Simulation summary

Calculations on a single bromine atom on a suspended graphene membrane with one carbon atom missing with transition-state theory on r2SCAN+rVV10 (remark: not checked against measurements; the atom probably desorbs more easily than it passes; rough, by a factor of ten or more; no tunnelling) yield a base-10 logarithm of the through-sheet barrier-crossing rate in s⁻¹ (from the landing position, 25 °C) of -80.2, a log10 of the prefactor for crossing the barrier through the sheet in s⁻¹ (from where it lands, 25 °C) of 11.6, a base-10 logarithm of the through-sheet barrier-crossing rate in s⁻¹ (from the landing position, 400 °C) of -29.0 and a log10 of the prefactor for crossing the barrier through the sheet in s⁻¹ (from where it lands, 400 °C) of 11.7.

With transition-state theory on RPBE-D3(0) on r2SCAN+rVV10 geometries, we obtain for a single selenium atom on a suspended graphene membrane with one carbon atom missing (remark: not checked against measurements; only between two bound sites, not for getting free; rough, by a factor of ten or more; no tunnelling) a base-10 logarithm of the through-sheet barrier-crossing rate in s⁻¹ (from the landing position, 25 °C) of -59.4 and a base-10 logarithm of the through-sheet barrier-crossing rate in s⁻¹ (from the landing position, 400 °C) of -19.3.

Calculations on an individual N₂ molecule on an unsupported graphene monolayer containing a single-ring six-vacancy cluster with 6 N_C substitutions on its rim with transition-state theory on rev-vdW-DF2 on r2SCAN+rVV10 geometries (remark: not checked against measurements; rough, by a factor of ten or more; no tunnelling) yield a log10 k (through-sheet barrier-crossing rate k in s⁻¹ per opening, from gas at 1 bar, 25 °C) of -2.4 and a log10 k (through-sheet barrier-crossing rate k in s⁻¹ per opening, from gas at 1 bar, 400 °C) of 2.1.

With transition-state theory on r2SCAN+rVV10, we obtain for one Ar atom on free-standing monolayer h-BN with a four-atom hole (one N and its three neighbours) whose 6 rim atoms are replaced by O (remark: not checked against measurements; rough, by a factor of ten or more; no tunnelling) a log10 k (through-sheet barrier-crossing rate k in s⁻¹ per opening, from gas at 1 bar, 25 °C) of -16.0, a log10(A/s⁻¹) for barrier crossing through the sheet, per pore, from the gas at 1 bar and 25 °C of 5.6, a log10 k (through-sheet barrier-crossing rate k in s⁻¹ per opening, from gas at 1 bar, 400 °C) of -3.8 and a log10(A/s⁻¹) for barrier crossing through the sheet, per pore, from the gas at 1 bar and 400 °C of 5.8.